Simulation summary

Rh3Pt [I4/mmm] was studied in PET-OMat-S (machine-learned potential), where its B$_{0}$ equals 245 GPa. rhombohedral CaCu$_{3}$GeO$_{12}$Si$_{3}$ [R$\bar{3}$] was studied in B3LYP, where its B$_{0}$ equals 249 GPa. Within MACE-MPA-0 (machine-learned potential), orthorhombic MgSeTe$_{3}$Zn$_{3}$ [Pmm2] is found to have a B$_{0}$ of 45 GPa. Within PET-MAD-S 1.6 (machine-learned potential), monoclinic FrCdI$_{3}$ (francium cadmium iodide) [C2/m] is found to have a B$_{0}$ of 8 GPa. Within PBEsol, monoclinic Ti$_{2}$Mo$_{3}$Si$_{4}$ (titanium molybdenum silicide) [P2$_{1}$/c] is found to have a B$_{0}$ of 200 GPa. FeCoNi4 [Pmm2] was studied in PET-OMat-S (machine-learned potential), where its B$_{0}$ equals 185 GPa. Within r²SCAN, Rb2TeCl4I2 [I4/m] is found to have a B$_{0}$ of 10 GPa. tetragonal Ba-Ca-Zn compound BaCaZn [P4/mmm] was studied in PBEsol, where its B$_{0}$ equals 20 GPa. Within HSE06, Cr3WMo2C6 [P3m1] is found to have a B$_{0}$ of 392 GPa. monoclinic Pt-Ni-Cu compound PtNi$_{2}$Cu$_{3}$ [Cm] was studied in PBEsol, where its B$_{0}$ equals 207 GPa. Within PBEsol, Y4SnSiS2 [I-4m2] is found to have a B$_{0}$ of 77 GPa. SrAg4Ge2 [Cmmm] was studied in PET-OMat-S (machine-learned potential), where its B$_{0}$ equals 61 GPa. tetragonal Hf-Ru-Pd compound Hf$_{3}$Ru$_{2}$Pd [P4/mmm] was studied in PET-OMAD-S (machine-learned potential), where its B$_{0}$ equals 176 GPa. tetragonal Hf$_{2}$IrSi$_{2}$ (hafnium iridium silicide) [P4/mbm] was studied in PET-MAD-S 1.6 (machine-learned potential), where its B$_{0}$ equals 159 GPa. Within PET-OMAD-S+D3(BJ) (machine-learned potential), trigonal Cd$_{8}$SSe$_{4}$Te$_{3}$ [P3m1] is found to have a B$_{0}$ of 52 GPa. monoclinic Al$_{3}$GaGe$_{4}$Se$_{4}$ [Pm] was studied in rVV10, where its B$_{0}$ equals 36 GPa. BeHg3Te4 [P-43m] was studied in SevenNet-0 (machine-learned potential), where its B$_{0}$ equals 36 GPa. Within MACE-MPA-0+D3(BJ) (machine-learned potential), orthorhombic Hf$_{2}$N$_{2}$O$_{3}$Zr [Amm2] is found to have a B$_{0}$ of 183 GPa. Within PBEsol, tetragonal La-Ir-Al compound LaIrAl$_{3}$ [I4mm] is found to have a B$_{0}$ of 99 GPa. CsK2InF4 [Cm] was studied in r²SCAN, where its B$_{0}$ equals 19 GPa. Within MACE-MPA-0 (machine-learned potential), cubic Sr$_{2}$ZrTaO$_{6}$ (strontium zirconium tantalum oxide) [Fm$\bar{3}$m] is found to have a B$_{0}$ of 160 GPa. Within MACE-MPA-0 (machine-learned potential), tetragonal Zr-Co-Cu compound Zr$_{3}$Co$_{2}$Cu [P4/mmm] is found to have a B$_{0}$ of 120 GPa. trigonal BaO$_{8}$S$_{2}$Sr [P$\bar{3}$m1] was studied in SevenNet-l3i5+D3(BJ) (machine-learned potential), where its B$_{0}$ equals 50 GPa. half-Heusler MnPtSn [F-43m] was studied in PBEsol, where its B$_{0}$ equals 119 GPa. orthorhombic Br$_{3}$Ca$_{4}$ClF$_{2}$H$_{2}$ [Fmm2] was studied in SevenNet-0+D3(BJ) (machine-learned potential) (remark: doubtful: it relaxed to a cell whose proportions differ from the given one's by over 8%), where its B$_{0}$ equals 34 GPa. tetragonal Zr$_{2}$VMnGe$_{2}$ (zirconium vanadium manganese germanide) [P$\bar{4}$m2] was studied in PBEsol (remark: doubtful), where its B$_{0}$ equals 149 GPa. monoclinic FH$_{4}$Na$_{5}$ [C2/m] was studied in PET-MAD-S 1.6 (machine-learned potential), where its B$_{0}$ equals 25 GPa. Within PET-OMat-S (machine-learned potential), orthorhombic Zr-Co compound Zr$_{4}$Co [Ibam] is found to have a B$_{0}$ of 93 GPa. Within PBEsol, monoclinic Pd$_{3}$Te$_{4}$ (palladium telluride) [C2/m] is found to have a B$_{0}$ of 90 GPa. Within PBEsol, cubic ordered Mg$_{0.75}$Cd$_{1.25}$Si [P$\bar{4}$3m] is found to have a B$_{0}$ of 65 GPa. monoclinic Ba$_{2}$Br$_{3}$ClH$_{2}$ [Pm] was studied in r²SCAN, where its B$_{0}$ equals 28 GPa. Within PET-OMat-S+D3(BJ) (machine-learned potential), CoIrSb2P2 [Pc] is found to have a B$_{0}$ of 148 GPa.